First-principles data

*CCCHC(O)CO → *CCCHC(C)O + *O over Rh(100) by RPBE//rev-vdW-DF2 (remark: not checked against measurements) → reaction energy for separately adsorbed reactants and products 0.22 eV
O interstitial near the m-HfO$_{2}$(001)/a-SiO$_{2}$ interface, 5.5 Å into the amorphous SiO2 from interface 1, bonded to 1 O at charge +2, bonded to 2 Si at charge -2 by TASK (remark: one site in one model; includes a wider rearrangement of the stack; the defect moves or rebonds away from this site; not converged with the cell's size; its depth differs with its charge; the same calculation in HSE06 missed its lab check) → effective correlation energy U for defect charge q = -1 -3.37 eV
the reaction Mo((CH3)3CN)2(N(CH3)2)2* → Mo((CH3)3CN)2(N(CH3)2)* + N(CH3)2* on Mo(110) precovered with 9.1 CO per nm², 1.75 nm² cell by RPBE//rev-vdW-DF2 (remark: any barrier to entering the layer is left out; the top lies below the separated reactants or products) → E$_{a}$,app (from the gas-phase reactant) 1.80 eV
non-crystalline ZrO$_{2}$, reaction Zr-O + H2S → Zr-SH + H-O of one molecule with one Zr-O bond, at one 2.18 Å bond picked as typical, with the attacked Zr bonded to 7 O, and the leaving O to 3 Zr at angles of 102° and 103° to the bond, with the molecule beside it, before it reacts by r²SCAN+rVV10 (remark: a learned potential made the glass; other bonds change too) → r(Zr_attacked–O_leaving) 2.12 Å, separation between the Zr under attack and the incoming molecule's S 2.88 Å, distance between the attacking molecule's sulfur and the transferring hydrogen 1.35 Å, O···H distance (leaving atom to transferred atom) 2.46 Å
(001) face of bare monoclinic HfO$_{2}$, ordered monolayer of the thiol C6HF5S (R-SH → RS* + H*, R = pentafluorophenyl, H* on a surface anion), 1.9 molecules per nm², 1 per cell by BEEF-vdW on rev-vdW-DF2 geometries (remark: this kind of calculation missed its lab check; such changes were mostly too negative; the surface may rebuild to a lower form; the reference surface relaxed to a lower form) → ΔΦ (vacuum level shift, no band bending) 0.49 eV
one Hf atom filling a single Si vacancy 2.1 Å beneath the Sc-terminated (010) facet of ScSi, axes c < a < b, Hf relaxes off the site by r²SCAN+rVV10 on rescaled rev-vdW-DF2 geometries (remark: the same calculation in rev-vdW-DF2 missed its lab check on pure metals; a host atom moved far off its site) → formation energy of substitutional Hf on the Si site (referenced to the elemental solids) 3.30 eV
bare Ni(111), ordered monolayer of the phosphonic acid C18H39O3P (R-PO(OH)2 → RPO3H* + ½ H2, R = octadecyl), 3.21 molecules per nm², 1 per cell by optB88-vdW on rev-vdW-DF2 geometries (remark: not checked against measurements) → reaction energy per molecule relative to the uncoated surface and gas-phase molecules (negative = favorable) -3.65 eV
intermediate species in the vapor-phase ligand exchange of MoOCl$_{3}$ with Al(C$_{2}$H$_{5}$)$_{3}$ producing MoO(C$_{2}$H$_{5}$)Cl$_{2}$ and Al(C$_{2}$H$_{5}$)$_{2}$Cl, doublet, with both the old and the new bonds, off the path by ωB97M-V//ωB97X-D3(BJ) (remark: not checked against measurements) → ΔH_298 with respect to the isolated reactants -114.6 kJ mol⁻¹
monoclinic (P21/c) ZrO2 with Sc on 12.5% of the cation sites and compensating vacancies on 3.12% of the O sites, clamped to the polar phase's (001) plane at -2% biaxial strain, in its own lowest orientation, one quasi-random Zr28Sc4O62 cell by DFT-r2SCAN (remark: not checked against measurements) → pseudocubic short-axis length 4.972 Å, b$_{pc}$ (a$_{pc}$ ≤ b$_{pc}$ ≤ c$_{pc}$) 5.146 Å, longest pseudocubic axis 5.407 Å
[Ca(C$_{6}$H$_{6}$O$_{7}$)(H$_{2}$O)$_{5}$] (solvent: water), dodecahedral, singlet, ligand bound by 1 alcohol OH and 2 carboxyl O, protonated at carboxyl O and coordinated alcohol O; ligand, in any protonation state: citrate by ωB97M-V/SMD//B3LYP-D4 with no outer waters → min. WBI, Ca–O(ligand carboxyl) 0.06, highest Wiberg bond index for coordination of the ligand's carboxyl oxygen to calcium 0.07, Wiberg bond order of the Ca–OH bond to the ligand's alcohol group 0.04, lowest Ca–OH2 Wiberg bond index 0.04, Ca–H₂O Wiberg bond order (highest value) 0.06
amorphous ternary oxide containing indium and zinc in a mole ratio of 1 to 3, Zn atom (bonded to 4 O; 2.50 Å from the defect) at interstitial H (charge -1; as a hydroxyl; nearest metals Zn at 2.2 Å, Zn at 2.4 Å, Zn at 2.5 Å, Zn at 2.5 Å and Zn at 2.6 Å) by DFT-r2SCAN (remark: not checked against measurements; a learned potential made the glass; it may ionize in a larger cell; metals trap two of the electrons, and in HSE06 such forms are almost never as stable as charge +1; without the cell's charged background, about 0.2 eV higher per unit of positive charge; with the core hole its sign may differ) → initial-state Zn 1s binding energy relative to the average for zinc in the defect-free film -0.38 eV, initial-state Zn 1s core-level binding energy shift relative to the same atom in the defect-free structure -0.50 eV
anatase (titanium(IV) oxide), vanadium dopant on a titanium site, charge 0, spin 1/2, about Cs symmetry, nucleus: O with 2 Ti at 1.88 to 1.90 Å and 1 V at 2.08 Å, 2.08 Å from the atom with the most spin by DFT-HSE06 → ¹⁷O HFC principal value A$_{ii}$ (lowest in magnitude) 2.91 MHz, ¹⁷O principal hyperfine coupling constant (middle by magnitude) 4.10 MHz, largest-magnitude principal value of the ¹⁷O hyperfine tensor -5.96 MHz, core-polarization contribution to the ¹⁷O isotropic hyperfine coupling constant 1.30 MHz
amorphous ternary oxide containing indium and gallium in a mole ratio of 1 to 2, O atom (bonded to 2 In and 1 Ga at 1.85 to 2.35 Å), defect-free, quenched sample 8 by DFT-r2SCAN (remark: such values missed their lab check; a learned potential made the glass) → ¹⁷O QCC (C_Q) 5.50 MHz, quadrupole asymmetry parameter η 0.33
solution equilibrium [Bi(C$_{2}$H$_{8}$NO)(OH)(H$_{2}$O)$_{5}$]^3+ + C$_{2}$H$_{7}$NO <=> [Bi(C$_{2}$H$_{6}$NO)(C$_{2}$H$_{8}$NO)(H$_{2}$O)$_{4}$]^3+ + 2 H$_{2}$O with water as the solvent, ligand, in any protonation state: ethanolamine by PBE0-D3(BJ)/SMD//B3LYP-D4 with no outer waters (remark: the same calculation in ωB97M-V/SMD missed its lab check; the method's mean absolute error on like measurements is 10.0 log units) → log K for binding at 25 °C 9.8
Na-B co-doped wurtzite ZnO with 8.33% Na and 8.33% B on the cation sites, stress-free, one quasi-random Zn40Na4B4O48 cell by DFT-HSE06 (remark: not checked against measurements) → c-axis longitudinal speed of sound under open-circuit conditions 6.14 km/s
subsurface interstitial F under the N-terminated ε-TaN(10-11) surface, the most weakly bound atom of an adsorbed layer of 4.8 F atoms/nm² (4 per cell), with the others left on the surface, most stable site up to 2.15 Å deep by RPBE on rescaled rev-vdW-DF2 geometries (remark: the same calculation in rev-vdW-DF2 missed its lab check on pure metals; metastable, as a structure with a displaced host atom lies lower) → energy difference ΔE with respect to F at the surface adsorption site 4.05 eV
ZnInGaO4 [R3m], Zr on Ga's site, ordered model, charge +1, no free-carrier scattering, 1e20 defects/cm³ by HSE06 (partly with r²SCAN force constants) + T-matrix and Boltzmann transport (remark: the same calculation in r2SCAN missed its lab check on dopants that give free carriers; the defect's scattering is probably a little low; the real, disordered material conducts heat much less well) → average inverse relaxation time for phonon-defect scattering at 0.5 THz 0.0049 ns⁻¹, average inverse relaxation time for phonon-defect scattering at 1.5 THz 0.48 ns⁻¹, average inverse relaxation time for phonon-defect scattering at 4 THz 27 ns⁻¹
amorphous phase of In-Ga-Zn-O with 4:1:1 cation stoichiometry, O atom (bonded to 3 In and 1 Zn; 3.98 Å from the defect) at interstitial H (charge -1; as a hydroxyl; nearest metals Ga at 2.5 Å, Ga at 2.5 Å, In at 2.6 Å, In at 2.7 Å and In at 2.8 Å) by DFT-r2SCAN (remark: such values missed their lab check; a learned potential made the glass; the structure isn't a minimum in HSE06; metals trap two of the electrons, and in HSE06 such forms are almost never as stable as charge +1) → ¹⁷O QCC (C_Q) -2.08 MHz, quadrupole asymmetry parameter η 0.37
(Li, Hf) co-doped layered hexagonal GaN with 2.08% Li and 4.17% Hf on the cation sites, layers held flat, stress-free, one quasi-random Ga45Hf2LiN48 cell by r²SCAN+rVV10 → CN_eff(Ga) 3.5, average bond distance of Ga to its bonded neighbors 1.942 Å, CN_eff(Hf) 4.4, average bond distance of Hf to its bonded neighbors 2.072 Å, CN_eff(Li) 3.4, average bond distance of Li to its bonded neighbors 2.016 Å
an extra La atom in hydrogenated amorphous silicon carbonitride (SiCN:H) with 21% H, charge +3, mean over cells' lowest sites by DFT-r2SCAN (remark: this method missed its lab check; the glass is a bond-switching model; the guest binds to a flaw of the glass in some cells) → separation of the lanthanum atom from its closest neighbor 2.33 Å
iridium monosilicide (IrSi) [No. 62], (100) surface, MnP-type structure, axes b < a < c, 16.6 Å slab, relaxed in the 1×1 cell, cut between atomic planes 0.76 Å apart, with Si outermost on both sides, for the Ir atom 0.82 Å below the outermost atom by DFT-r2SCAN → atomic displacement along the outward surface normal from the bulk-truncated position -0.02 Å, in-plane displacement from the bulk position 0.11 Å, QTAIM atomic charge -1.33 e, shortest iridium-silicon distance 2.354 Å
hydrogenated amorphous silicon, with 10% H (modelled as H12Si108), reaction Si-Si + HBr → Si-Br + H-Si of one molecule with one Si-Si bond, at one 2.35 Å bond picked as typical, with the attacked Si bonded to 4 Si, and the leaving Si to 4 Si at angles of 98°, 100° and 102° to the bond by r²SCAN+rVV10 (remark: a learned potential made the glass; some cells of the glass have a lower form; the molecule splits at another bond first) → zero-point energy correction to the reaction energy (relative to the free gas and the empty glass) 0.07 eV
α-cristobalite SiO2(101) with 4.9 single silanols per nm², reaction Ta-O-H* + SiCl4 → Ta-O-SiCl3* + HCl (next cycle's ligand exchange; following O-H* + TaCl5 → O-TaCl4* + HCl and then O-TaCl4* + H2O → O-TaCl3(OH)* + HCl and then O-TaCl3(OH)* + H2O → O-TaCl2(OH)2* + HCl and then O-TaCl2(OH)2* + H2O → O-TaCl(OH)3* + HCl and then O-TaCl(OH)3* + H2O → O-Ta(OH)4* + HCl; the grafted Ta is bonded to one O and one OH of the surface), 1.63 nm² cell by HSE06-D3(BJ)//r²SCAN+rVV10 (remark: r2SCAN+rVV10 missed its lab check on barriers) → forward barrier from the adsorbed state 0.60 eV, transition state energy E$_{TS}$ referenced to the non-interacting reactants -0.05 eV, ΔE‡_rev (from an intermediate) 1.30 eV, overall ΔE‡ including the desorption step (greatest rise from any state to any that follows it) 0.87 eV
the reaction CN* → C* + N* on Al/Co-terminated CoAl(110) precovered with 4.4 N per nm², 0.91 nm² cell by r²SCAN+rVV10//rev-vdW-DF2 (remark: the same calculation in rev-vdW-DF2 missed its lab check on clean surfaces' barriers; the surface itself rearranges; the energy of spin polarization is rev-vdW-DF2's; the slab's lower magnetic state isn't used) → barrier height from the adsorbed reactant to the transition state 2.50 eV, change in transition-state energy from the clean surface, with both energies relative to the gas 0.67 eV
ditantalum carbide (Ta$_{2}$C) [No. 164], V_Ta–O complex, O next to 5 Ta and 1 C, host C displaced off the lattice sites by PBEsol on rescaled r²SCAN geometries (remark: not checked against measurements) → ZPE-uncorrected E$_{bind}$(O_i–vacancy) with attraction taken as positive 1.54 eV, energy released when the vacancy captures an interstitial O atom (positive if exothermic, with r²SCAN zero-point correction) 1.54 eV
amorphous phase of In-Ga-Zn-O with 3:1:1 cation stoichiometry, Zn atom (bonded to 3 O; 3.97 Å from the defect) at an O vacancy holding one H (charge +1; as H on metal; the missing O was bonded to 2 In and 2 Zn; nearest metals Zn at 1.9 Å, Zn at 1.9 Å, In at 2.1 Å, In at 2.5 Å and Zn at 3.7 Å) by HSE06 on r²SCAN geometries (remark: such values missed their lab check; a learned potential made the glass) → QCC C_Q for Zn-67 52.4 MHz
amorphous phase of In-Ga-Zn-O with 1:3:2 cation stoichiometry, Ga atom (bonded to 4 O; 2.41 Å from the defect) at interstitial H (charge -1; as a hydroxyl; nearest metals Ga at 2.4 Å, Zn at 2.4 Å, In at 2.7 Å, Ga at 3.0 Å and Ga at 3.0 Å) by LAK on r²SCAN geometries (remark: such values missed their lab check; a learned potential made the glass; metals trap two of the electrons, and in HSE06 such forms are almost never as stable as charge +1) → ⁷¹Ga C_Q 14.1 MHz
CoSi2 [Fm-3m], fluorite-type structure, in shear on (111) along [11-2], other stresses relaxed by DFT-r2SCAN (remark: past the first instability in r2SCAN) → minimum eigenvalue of the acoustic tensor at 21% shear strain -4.4 GPa, minimum eigenvalue of the acoustic tensor at 24.5% shear strain -0.8 GPa, minimum eigenvalue of the acoustic tensor at 28% shear strain -3.4 GPa
alpha-Al2O3 [R-3c], Ni on Al's site, charge -1, spin 1, about C3 symmetry, nucleus: Ni with 6 O at 1.98 to 2.07 Å, part of the defect and with the most spin by DFT-HSE06 (remark: transition-metal guests' couplings missed their lab check; much of the isotropic part may be the PAW potential's error; the orbital term is left out, and may be large) → nickel-61 hyperfine coupling tensor eigenvalue closest to zero 71.0 MHz, ⁶¹Ni A-tensor principal value (middle by magnitude) 71.0 MHz, largest-magnitude principal value of the ⁶¹Ni hyperfine tensor 78.3 MHz, core-polarization contribution to the ⁶¹Ni isotropic hyperfine coupling constant 84.9 MHz
V_O–2F complex near the a-Al$_{2}$O$_{3}$/monolayer MoS$_{2}$ interface, 1.5 Å into the amorphous Al2O3 from interface 1 by HISS (remark: one site in one model; includes a wider rearrangement of the stack; a lower structure may be missing; not checked against measurements) → binding energy (positive if bound) relative to 2 free F atoms (Fermi level at the VBM of monolayer MoS2) 6.35 eV, binding energy (positive if bound) relative to 2 free F atoms (Fermi level at mid-gap of monolayer MoS2) 8.49 eV, binding energy (positive if bound) relative to 2 free F atoms (Fermi level at the CBM of monolayer MoS2) 10.64 eV
gaseous Mo(MeCp)2, name: bis(methylcyclopentadienyl)molybdenum by binary-encounter-Bethe (BEB) theory on G0W0 levels//ωB97X-D3(BJ) (remark: not checked against measurements) → total electron impact ionisation cross-section at 50 eV 37.3 Å², total electron impact ionisation cross-section at 70 eV 38.6 Å², total electron impact ionisation cross-section at 100 eV 36.9 Å², total electron impact ionisation cross-section at 200 eV 28.7 Å², total electron impact ionisation cross-section at 500 eV 16.6 Å², total electron impact ionisation cross-section at 1000 eV 10.0 Å²
HfO$_{2}$:(Al,W) in the polar Pca2₁ phase, on 12.5% and 6.25% of cation sites respectively, stress-free, one quasi-random Hf26Al4W2O64 cell by r²SCAN+rVV10 → volume per cation 32.72 Å3, mean anion polar displacement (fluorite reference) 0.195 Å